| Crystal | Case | Method | Remark | min E_seg vs. substitutional solute in bulk WSi2 (E_seg < 0: segregation favored) [eV] |
|---|---|---|---|---|
| Ru substituting for W at the (211) twin boundary in C11b WSi2 | one solute atom per 0.85 nm² | PBEsol | not checked against measurements | -0.72 |